Computed values

compound, system, method, remark, result
"Si(111), with one F on each top Si atom", "C atom (bonded to H and 2 C; one of 3 alike) of intact adsorbed pyridine, coverage 0.87 per nm²", r2SCAN ΔSCF on r2SCAN+rVV10 geometries, "not checked against measurements; an idealized termination; less sure, as electrons probably drifted into a level that the hole pulls down", "ΔE_B(C 1s) vs. C bonded to H and 2 C in pyridine gas, averaged over 3 such atoms 1.10 eV; final-state (screening) part of the C 1s shift (relative to C bonded to H and 2 C in gaseous pyridine, a mean over 3 such atoms) -1.49 eV"
clean NiSi(010) slab (Miller indices referred to the Pnma cell with b shortest), "C atom (bonded to H, N and C, and to Si of the surface) of intact adsorbed pyrrole, adsorbate coverage of 0.89 per nm²", PBEsol ΔSCF on r2SCAN+rVV10 geometries, "not checked against measurements; the thin slab distorts; the surface is metastable, as it has a lower form", "core-level C 1s binding-energy shift (relative to C bonded to H, N and C in gaseous pyrrole, after adding the adsorbate-free surface's work function) -0.58 eV"
bare Pt(111), "C atom (bonded to H and 2 C, and to Pt of the surface) of intact adsorbed hexafluoroacetylacetone (enol), coverage 0.94 per nm²", r2SCAN ΔSCF on r2SCAN+rVV10 geometries, not checked against measurements, "core-level C 1s binding-energy shift (relative to C bonded to H and 2 C in gaseous Hhfac, after adding the adsorbate-free surface's work function) -1.73 eV; initial-state part of the C 1s shift (relative to C bonded to H and 2 C in gaseous Hhfac, after adding the adsorbate-free surface's work function) 1.32 eV; final-state (screening) part of the C 1s shift (relative to C bonded to H and 2 C in gaseous Hhfac, after adding the adsorbate-free surface's work function) -3.05 eV"
Ta(110) (clean surface), "C atom (in C3H9Si; bonded to 3 H and Si, and to Ta of the surface; one of 2 alike) of the adsorbed product of the step SiHMe3 → SiMe3* + H*, adsorbate coverage of 0.81 per nm²", PBEsol ΔSCF on r2SCAN+rVV10 geometries, not checked against measurements; the product may have lower forms, "core-level C 1s binding-energy shift (relative to C bonded to 3 H and Si in gaseous SiHMe3, after adding the adsorbate-free surface's work function) -1.14 eV"
bare bixbyite In2O3(111), "C atom (bonded to 3 H and C; 2.3 Å above the adsorbate-free surface's top heavy atom; one of 3 alike) of intact adsorbed Hf(NEtMe)4, coverage 0.56 per nm²", PBEsol ΔSCF on r2SCAN+rVV10 geometries, not checked against measurements, carbon 1s core-electron binding energy shift (ΔCEBE) from the C site with 3 H and one C as bonded neighbours in an isolated TEMAH molecule -0.23 eV
W(110) (clean surface), "C atom (bonded to 3 H and N; C-N 1.46 Å; one of 4 alike) of intact adsorbed Sn(NMe2)4, adsorbate coverage of 0.88 per nm²", RPBE ΔSCF on r2SCAN+rVV10 geometries, "not checked against measurements; at best metastable, as a reacted form is lower", work-function-corrected C 1s binding energy shift (adsorbate-free surface Φ added) from C bonded to 3 H and N in tetrakis(dimethylamido)tin(IV) vapour -1.03 eV
clean (-111) face of HfO2 in the monoclinic phase, "C atom (bonded to 2 H and 2 C) of intact adsorbed EtCOOH, adsorbate coverage of 0.76 per nm²", HSE06 ΔSCF on r2SCAN+rVV10 geometries, "not checked against measurements; at best metastable, as a reacted form is lower; a bond of the surface opens", core-level C 1s binding-energy shift (relative to C bonded to 2 H and 2 C in gaseous EtCOOH) -1.40 eV
SiO2 on 4H-SiC(11-20), C atom (bonded to 3 Si at 1.79 to 1.80 Å; 2.1 Å from the defect's centre; 3.6 Å into the 4H-SiC from the interface) at a Si vacancy (charge -2; spin moment 2 μB; 5.3 Å into the 4H-SiC from the interface) in a stack, HSE06 ΔSCF, atoms' shifts narrowly missed their lab check; one small model of the interface; the mean of any spin-split line, C 1s CLS vs. the mean BE inside defect-free 4H-SiC -2.55 eV
"Al2O3 (amorphous, 7.2 surface OH per nm²)", "C atom (bonded to 3 H and O; C-O 1.44 Å) of intact adsorbed SiPh(OMe)3, adsorbate coverage of 0.45 per nm²", PBEsol ΔSCF on r2SCAN+rVV10 geometries, "not checked against measurements; one small patch, and a learned potential made the glass; the surface is metastable, as it has a lower form", "core-level C 1s binding-energy shift (relative to C bonded to 3 H and O in gaseous SiPh(OMe)3, 1.42 Å from its heavy neighbour) -0.25 eV"
fluorinated wurtzite ZnO(10-10) with 11.9 F per nm², "C atom (bonded to 3 H and N; one of 4 alike) of intact adsorbed SiMe2(NMe2)2, adsorbate coverage of 0.75 per nm²", PBEsol ΔSCF on r2SCAN+rVV10 geometries, "not checked against measurements; the surface is metastable, as it has a lower form; a bond of the surface opens", change in C 1s binding energy from that of C bonded to one N and 3 H in bis(dimethylamino)dimethylsilane vapour 0.70 eV
TiN(111) slab capped by a complete layer of NH in place of the next N plane, "C atom (in C2H6Al; bonded to 3 H and Al; one of 2 alike) of the adsorbed product of the step N-H* + AlMe3 → N-AlMe2* + CH4, adsorbate coverage of 1.08 per nm²", RPBE ΔSCF on r2SCAN+rVV10 geometries, not checked against measurements; an idealized termination; the product may have lower forms; the hole is probably overscreened in this small cell, "C 1s CLS (reference: C bonded to 3 H and Al in TMAl gas, WF of the adsorbate-free surface added) -3.11 eV"
monoclinic gallium(III) oxide, "C–Sn complex (CO–SnGa), charge +1, on the O site with 3 Ga at 1.84 to 1.94 Å and the Ga site with 6 O at 1.94 to 2.07 Å, atom: C with 1 O at 1.58 Å, 2 Ga at 1.94 Å and 1 Sn at 2.09 Å, part of the defect", r2SCAN ΔSCF, "such values missed their lab check; less sure, as charge may have moved towards the hole", ΔE_B(C 1s) relative to C_i (q = +4) -7.65 eV; final-state relaxation contribution to the C 1s BE shift (reference: C interstitial at charge +4) -0.97 eV
ZB gallium arsenide, "C–Ga complex (CAs–GaAs), charge -1, atom: C with 4 Ga at 2.00 to 2.07 Å, part of the defect", r2SCAN ΔSCF, such values missed their lab check; one k-point can split like atoms by about 0.3 eV, ΔE_B(C 1s) relative to C_As (q = -1) 0.12 eV; initial-state contribution to the C 1s core-level shift relative to substitutional C on the As site in charge state -1 0.17 eV; final-state relaxation contribution to the C 1s BE shift (reference: C on the As sublattice at charge -1) -0.05 eV
"AlN(10-10), with one NH2 on each top Al and one H on each top N", "C atom (in C2H8AlN2; bonded to 2 H, C and Al) of the adsorbed product of the step N-AlEt2* + N2H4 → N-AlEt(NHNH2)* + C2H6 (earlier: AlEt3 monomer binds at N-H and loses Et as C2H6), coverage 1.08 per nm²", r2SCAN ΔSCF on r2SCAN+rVV10 geometries, not checked against measurements; the product may have lower forms, "C 1s binding energy shift relative to C bonded to 2 H, C and Al in gas-phase triethylaluminum -1.54 eV; initial-state C 1s binding-energy shift with respect to C bonded to 2 H, C and Al in the gas-phase AlEt3 molecule -0.37 eV; final-state relaxation contribution to the C 1s XPS shift relative to C bonded to 2 H, C and Al in the gas-phase AlEt3 molecule -1.17 eV"
bare Pd(111), "C atom (in C3H9Si; bonded to 3 H and Si; one of 3 alike) of reacted SiHMe3 (split into C3H9Si (on Pd) and H (on Pd)), coverage 0.95 per nm²", PBEsol ΔSCF on r2SCAN+rVV10 geometries, not checked against measurements; other products may be lower, "core-level C 1s binding-energy shift (relative to C bonded to 3 H and Si in gaseous SiHMe3, after adding the adsorbate-free surface's work function) -1.46 eV"
"O-covered Ir(111) (0.25 ML, fcc sites, 2×2)", "C atom (bonded to 3 H and Si; one of 2 alike) of intact adsorbed SiMe2Cl2, adsorbate coverage of 0.98 per nm²", RPBE ΔSCF on r2SCAN+rVV10 geometries, "not checked against measurements; at best metastable, as a reacted form is lower", "core-level C 1s binding-energy shift (relative to C bonded to 3 H and Si in gaseous SiMe2Cl2, after adding the adsorbate-free surface's work function) -0.83 eV"